First-principles data

r2SCAN+U gives Ca2AlVO5 (space group Cm) a Ca-projected mean phonon frequency of 211 cm^-1, an Al-projected mean phonon frequency of 479 cm^-1, a V-projected mean phonon frequency of 314 cm^-1 and an O-projected mean phonon frequency of 428 cm^-1. r2SCAN+U predicts that K2MnO4 (space group Pnma) has a K-projected mean phonon frequency of 121 cm^-1, a Mn-projected mean phonon frequency of 397 cm^-1 and an O-projected mean phonon frequency of 392 cm^-1. r2SCAN+rVV10 predicts that BaGeSe2 (space group Pmc21) has a Ba-projected mean phonon frequency of 93 cm^-1, a Ge-projected mean phonon frequency of 136 cm^-1 and a Se-projected mean phonon frequency of 123 cm^-1. r2SCAN+rVV10 predicts that NiS6F2 (space group C2/m) has a Ni-projected mean phonon frequency of 235 cm^-1, a S-projected mean phonon frequency of 261 cm^-1 and a F-projected mean phonon frequency of 270 cm^-1. r2SCAN+rVV10 predicts that GaAs (space group P4_2/mnm, #136) has a Ga-projected mean phonon frequency of 174 cm^-1 and an As-projected mean phonon frequency of 183 cm^-1. r2SCAN gives Ca6HfO8 (space group Fm-3m, #225) a Ca-projected mean phonon frequency of 234 cm^-1, a Hf-projected mean phonon frequency of 164 cm^-1 and an O-projected mean phonon frequency of 384 cm^-1. r2SCAN gives NaAg3O2 (space group Ibam, #72) a Na-projected mean phonon frequency of 223 cm^-1, an Ag-projected mean phonon frequency of 105 cm^-1 and an O-projected mean phonon frequency of 399 cm^-1. r2SCAN predicts that TlMoO2(PO4) (space group Fddd, #70) has a Tl-projected mean phonon frequency of 39 cm^-1, a Mo-projected mean phonon frequency of 267 cm^-1, a P-projected mean phonon frequency of 635 cm^-1 and an O-projected mean phonon frequency of 481 cm^-1. r2SCAN+rVV10 gives Ca3AlSb3 (space group Pnma, #62) a Ca-projected mean phonon frequency of 157 cm^-1, an Al-projected mean phonon frequency of 248 cm^-1 and a Sb-projected mean phonon frequency of 104 cm^-1. r2SCAN gives MgSi23 (space group Pm-3n, #223) a ⟨ω_ph⟩ of 309 cm^-1, a Debye characteristic temperature from the first moment of the phonon spectrum of 593 K, a max. phononic bandgap width of 0 cm^-1, a zero-point energy correction of 57.5 meV per atom and a heat capacity per unit mass at constant volume and 298 K of 0.728 J/g·K. r2SCAN predicts that Sr2InReO6 (space group P2_1/c, #14) has a ⟨ω_ph⟩ of 293 cm^-1, a Debye characteristic temperature from the first moment of the phonon spectrum of 562 K, a max. phononic bandgap width of 66 cm^-1, a zero-point energy correction of 54.5 meV per atom and a heat capacity per unit mass at constant volume and 298 K of 0.359 J/g·K. r2SCAN+rVV10 gives rhombohedral Sb2Te3 (space group R-3m, #166) a Sb-projected mean phonon frequency of 88 cm^-1 and a Te-projected mean phonon frequency of 89 cm^-1.